formula  symmetry  system  functional  remark  γ_surf [J m⁻²]
GeSi₇  P-43m  (111) slab  r2SCAN+rVV10  may be polar  1.8